Computed values

Crystal  Case  Theory  Shortest Zn-Mo distance from the solute [angstrom]  Atoms-in-molecules (AIM) charge of the Zn solute atom [e]  Zinc solute atomic volume from Voronoi analysis [Å³]
Zn at the [1-10] Σ19 (116) symmetric tilt grain boundary in bcc Mo  most stable solute configuration, Γ = 1/0.61 atoms/nm²  r²SCAN  2.58  -0.46  14.3